Simulation summary

tetragonal intermetallic NiCu2 (space group I4/mmm, no. 139), -0.8% biaxial strain in the (001) plane; DFT-PBE (remark: without LO-TO splitting); highest phonon wavenumber at q = 0 (without LO–TO splitting) 243 1/cm